amorphous InGaZnO4, Ga atom (bonded to 4 O; 3.61 Å from the defect) at interstitial H (charge -1; as a hydroxyl; nearest metals Zn at 2.4 Å, Ga at 2.5 Å, Ga at 2.7 Å, Zn at 2.9 Å and Zn at 2.9 Å) / LAK on r2SCAN geometries (remark: such values missed their lab check; a learned potential made the glass; it may ionize in a larger cell; metals trap two of the electrons, and in HSE06 such forms are almost never as stable as charge +1) / quadrupole interaction constant C_Q of the ⁷¹Ga nucleus: -15.0 MHz